Q: What does transition-state theory on rev-vdW-DF2//r²SCAN+rVV10 give for the reaction SiHCl2* → SiCl2* + H* (decomposition of an adsorbed fragment; the group's H moves to a surface Ge atom that is bonded to its site, and its Si atom bonds to a surface Ge atom that is bonded to its site) at neighbouring atoms of two dimers in one row (Ge-SiHCl2 and Ge-H) on otherwise clean Ge(001)-2×1 (2.56 nm² cell) (remark: r2SCAN+rVV10 missed its lab check on barriers; the reference surface relaxed to a lower form)?
A: The common logarithm of the reaction rate constant over the barrier (s⁻¹) at T = 300 °C is 6.1, the common logarithm of the reaction rate constant over the barrier (s⁻¹) at T = 400 °C is 7.1 and the common logarithm of the reaction rate constant over the barrier (s⁻¹) at T = 500 °C is 7.8.

Task: estimate the transition-state theory on RPBE//r²SCAN+rVV10 result for the etch step *Ni + *Cl → NiCl(g) (the Ni is an adatom, and takes Cl from the terrace) on Ni(111) with 1.2 Cl per nm² on its terrace (0.83 nm² cell) (remark: not checked against measurements; a higher saddle may lie on the way; the products lie above the transition state).
Answer: log10(k [s⁻¹]) of the activated step at 25 °C 9.0, log10(k [s⁻¹]) of the activated step at 250 °C 10.6 and log10(k [s⁻¹]) of the activated step at 600 °C 11.4